DFT results

mTASK predicts that a sheet of Bi5SbSe3Te6 (remark: doubtful) has an ionization potential of 5.57 eV.
PET-OMat-S (machine-learned potential) predicts that a substitutional Co impurity at the Sn site (Co(Sn)) in 2H-SnS2 (P-3m1, #164) (substitution level 1/9) (remark: doubtful: it includes the strain energy of another functional's geometry) has a substitution energy of 0.76 eV.
MS0 gives neutral Li on the Zn site (Li(Zn)) in LiZn2GaO4 (I-42m, #121) (32-atom host supercell) (remark: doubtful: the moment doesn't fit the electron count, so bands are partly filled on this k-mesh) a net spin magnetization integrated over the cell of 0.542 μB and a largest local spin magnetic moment μ_spin of 0.075 μB.
DFT-LDA predicts that PuIr2Si2 (P4/nmm, #129) (remark: not the ground state) has a N(E) within ~0.4 eV of EF of 1.701 states/eV per atom, a spin polarization ratio near the Fermi energy of 70.97 % and a largest local spin magnetic moment μ_spin of 4.833 μB.
r2SCAN meta-GGA predicts that a neutral Rh vacancy in Fe7Rh (R-3m) (32-atom cell) has an average nearest-neighbor outward relaxation at the defect site of -0.062 Å and a largest atomic shift in the host crystal of 0.148 Å.
MACE-MPA-0 (machine-learned potential) gives a substitutional Al impurity at the Ge site (Al(Ge)) (site 9 of 12) in ordered Sn0.0625Ge0.75Si0.1875 (Pm, #6) (substitution level 1/24) a substitution energy of 0.25 eV.
r2SCAN meta-GGA predicts that a substitutional Ba impurity at the La site (Ba(La)) (next to 10 Ge and 2 Pt) in La2PtGe3 (Pmm2, #25) (substitution level 1/8) has a substitution energy of 1.01 eV.
r2SCAN meta-GGA predicts that Ca2BiF(001) surface (P2_1/c, #14) (film thickness 6.9 Å) has an electron affinity of 2.19 eV.
PBEsol0 predicts that a substitutional Ni impurity at the Ag site (Ni(Ag)) in AgInSe2 (R-3m, #166) (substitution level 1/7) (remark: doubtful: the moment doesn't fit the electron count, so bands are partly filled on this k-mesh) has a calculated HOMO-LUMO energy gap ΔEHL of 0.000 eV, a net spin magnetization integrated over the cell of 2 μB and a largest local spin magnetic moment μ_spin of 1.541 μB.
HSE06 hybrid DFT predicts that a substitutional Zn impurity at the Mn site (Zn(Mn)) (site 2 of 2) in Rb2Mn3O4 (P-1, #2) (substitution level 1/12) (remark: not the ground state) has a cell length a of 6.001 Å, a b-axis length of 6.651 Å, a unit-cell parameter c of 8.495 Å, an average bond length at the dopant site (4 nearest neighbors) of 2.002 Å and a per-atom volume change ΔV/V0 of -0.918 %.
r2SCAN meta-GGA predicts that Ta2VNi6Zn3 (Cmmm, #65) has an avg. distance from Ta to its 12 NNs of 2.661 Å.
GGA-PBEsol predicts that ordered Mg4Ag3Al0.5Ga0.5 (I4/mmm, #139) has a N(E) within ~0.4 eV of EF of 0.300 states/eV per atom and a maximum zone-centre phonon frequency ω_max of the modelled cell of 281.2 cm-1.
HISS predicts that CdHg2Se3(010) surface (Cc, #9) (film thickness 6.5 Å) has a calculated VBM–CBM gap of 1.92 eV.
GGA-PBEsol gives Y2Pt4InGe3 (C222, #21) a N(E) within ~0.4 eV of EF of 0.535 states/eV per atom.
r2SCAN meta-GGA predicts that ordered In0.8Al0.2P0.2Sb0.8 (Imm2, #44) has a formation energy per atom of -0.25 eV atom⁻¹.
SevenNet-l3i5 (machine-learned potential) predicts that Nb8Mn3Fe5 (Pm-3m, #221) has a formation energy per atom of -0.13 eV atom⁻¹.
r²SCAN+D3(BJ) gives a sheet of ordered MoSSe0.5Te0.5 (C2/m, #12) (1-layer slab) a cleaving energy of 0.43 J m-2.
HSE06 hybrid DFT predicts that a neutral B monovacancy (V(B)) in Be4B (P4/nmm, #129) (supercell of 40 atoms, under boron-rich conditions) (remark: doubtful: it includes the strain energy of another functional's geometry) has an E_f of 2.38 eV.
r2SCAN meta-GGA predicts that a substitutional Mg impurity at the Nb site (Mg(Nb)) (5-fold site) in γ-Nb4N3 (I4/mmm, #139) (12.5% Mg doping) has a N(E) within ~0.4 eV of EF of 0.342 states/eV per atom.
DFT-LDA predicts that a neutral O vacancy (site 2 of 4) in WRuIr2O8 (Cmm2) (24-atom cell, from the pure elements) has an E_f of 4.31 eV.
HSE06 hybrid DFT predicts that ordered Cd0.5Hg0.5Se0.5Te0.5 (R3m, #160) has a calculated HOMO-LUMO energy gap ΔEHL of 0.191 eV.
r2SCAN meta-GGA predicts that a neutral Ag monovacancy (V(Ag)) in Pd3AgCu2 (P-3m1, #164) (54-atom host supercell) has an average nearest-neighbor outward relaxation at the defect site of -0.039 Å and a largest atomic shift in the host crystal of 0.058 Å.
HSE06 hybrid DFT predicts that Y2PtAl(110) surface (P4/mmm, #123) (film thickness 5.0 Å) (remark: doubtful: it includes the strain energy of another functional's geometry) has a surface energy σ of 1.21 J m-2.
GGA-PBEsol predicts that HfSnGe2O8 (Cmmm) has a volume per atom of 10.9 Å³ per atom.